First-principles data

PBEsol run on TiNbCu4 in #38 finished: density of states within about 0.2 eV of the Fermi level = 0.632 states/eV per atom
BLYP run on NiZnAl2 in #11, (100)-oriented surface, 12.4-Å-thick slab finished: density of states within about 0.2 eV of the Fermi level = 0.371 states/eV per atom
PBE run on TaNb2C3 in #71 finished: density of states within about 0.2 eV of the Fermi level = 0.340 states/eV per atom
r2SCAN+rVV10 run on 1T-CrTe2, nanosheet, 4-layer stack finished: density of states within about 0.2 eV of the Fermi level = 0.469 states/eV per atom, spin polarisation near the Fermi level = 30.44 %, largest spin moment on one atom = 3.028 μB
PBEsol run on CoNiSi2 in #123, (110)-oriented surface, 5.9-Å-thick slab finished: density of states within about 0.2 eV of the Fermi level = 0.522 states/eV per atom
PBE run on HfSTe in #156 finished: density of states within about 0.2 eV of the Fermi level = 0.174 states/eV per atom, mean Fermi velocity = 3.682 10⁵ m/s
PBE run on Pd6Ge2Si in #189, (10-10)-oriented surface, 17.4-Å-thick slab finished: density of states within about 0.2 eV of the Fermi level = 0.270 states/eV per atom
PBEsol run on PdSe2 in #205, (001)-oriented surface, 6.2-Å-thick slab (remark: doubtful) finished: density of states within about 0.2 eV of the Fermi level = 0.263 states/eV per atom
PBEsol run on Hf3SnSe8 in #164, nanosheet, 2-layer stack finished: density of states within about 0.2 eV of the Fermi level = 0.144 states/eV per atom
PBEsol+D3(BJ) run on BaCa in #221, (110)-oriented surface, 19.6-Å-thick slab finished: density of states within about 0.2 eV of the Fermi level = 1.662 states/eV per atom
PBEsol run on NaIn in #227 finished: density of states within about 0.2 eV of the Fermi level = 0.264 states/eV per atom, mean Fermi velocity = 7.361 10⁵ m/s
PBEsol run on orthorhombic NiSi in #62, (001)-oriented surface, 5.5-Å-thick slab finished: density of states within about 0.2 eV of the Fermi level = 0.586 states/eV per atom
LDA run on HfSeTe in #156 finished: density of states within about 0.2 eV of the Fermi level = 0.227 states/eV per atom
PBE+D3(BJ) run on ZrTiSe3Te in Pm, sheet, 2 layers (remark: doubtful) finished: density of states within about 0.2 eV of the Fermi level = 0.252 states/eV per atom
PBEsol run on NiCu2Al3, (10-10)-oriented film, film thickness ~7 Å, {211}-oriented with respect to the parent cubic axes finished: density of states within about 0.2 eV of the Fermi level = 0.401 states/eV per atom
r²SCAN run on ThCu2Ge2 in #139 finished: density of states within about 0.2 eV of the Fermi level = 0.310 states/eV per atom
LDA run on Mo, (001)-oriented surface, 6.3-Å-thick slab finished: density of states within about 0.2 eV of the Fermi level = 1.445 states/eV per atom
PBEsol run on WGe2 in #139, (100)-oriented surface, 14.9-Å-thick slab finished: density of states within about 0.2 eV of the Fermi level = 0.476 states/eV per atom
optB88-vdW run on Zr2Ga in #140, (100)-oriented surface, 13.2-Å-thick slab finished: density of states within about 0.2 eV of the Fermi level = 0.945 states/eV per atom
r²SCAN run on CaCo2As2 in #139, (101)-oriented surface, 11.0-Å-thick slab finished: density of states within about 0.2 eV of the Fermi level = 0.639 states/eV per atom, spin polarisation near the Fermi level = -3.69 %, largest spin moment on one atom = 0.964 μB
LDA run on FeNiB in #46 finished: density of states within about 0.2 eV of the Fermi level = 0.850 states/eV per atom, spin polarisation near the Fermi level = -34.18 %, largest spin moment on one atom = 1.548 μB
optB86b-vdW run on NiPdGe2 in Pmn21, (100) surface, 3.5 Å film finished: density of states within about 0.2 eV of the Fermi level = 0.648 states/eV per atom
LDA (VWN) run on TaSi2, (001)-oriented film, ≈9-Å-thick layer finished: density of states within about 0.2 eV of the Fermi level = 0.803 states/eV per atom
r²SCAN run on Fe3Co2Pt in #123, (110)-oriented surface, 5.9-Å-thick slab finished: density of states within about 0.2 eV of the Fermi level = 0.599 states/eV per atom, spin polarisation near the Fermi level = -46.56 %, largest spin moment on one atom = 3.208 μB
LDA run on Mn3Sn in #194, (0001)-oriented surface, 6.5-Å-thick slab finished: density of states within about 0.2 eV of the Fermi level = 1.601 states/eV per atom, spin polarisation near the Fermi level = -22.64 %, largest spin moment on one atom = 2.947 μB
LDA run on MnCoAs in #25, (100)-oriented surface, 12.4-Å-thick slab finished: density of states within about 0.2 eV of the Fermi level = 0.880 states/eV per atom, spin polarisation near the Fermi level = -23.76 %, largest spin moment on one atom = 3.495 μB
PBEsol run on NiRu in #123 finished: density of states within about 0.2 eV of the Fermi level = 1.321 states/eV per atom, mean Fermi velocity = 3.864 10⁵ m/s
PBEsol run on VO2, (100)-oriented film, ≈11-Å-thick layer finished: density of states within about 0.2 eV of the Fermi level = 0.470 states/eV per atom, spin polarisation near the Fermi level = 82.65 %, largest spin moment on one atom = 1.240 μB
PBEsol run on AuCu3-type ScIn3, (111)-oriented surface, 10.3-Å-thick slab (remark: doubtful) finished: density of states within about 0.2 eV of the Fermi level = 0.547 states/eV per atom
PBEsol run on YSc in #187, (11-20)-oriented surface, 10.3-Å-thick slab finished: density of states within about 0.2 eV of the Fermi level = 2.009 states/eV per atom
LDA (VWN) run on CoNi in P4/mmm finished: density of states within about 0.2 eV of the Fermi level = 1.204 states/eV per atom, spin polarisation near the Fermi level = -71.05 %, largest spin moment on one atom = 1.646 μB [lab value: CoNi (Fm-3m): ordered moment = 1.8 μB (for Co, neutron diffraction)]
PBEsol run on RhPd in #123 finished: density of states within about 0.2 eV of the Fermi level = 1.767 states/eV per atom, mean Fermi velocity = 3.593 10⁵ m/s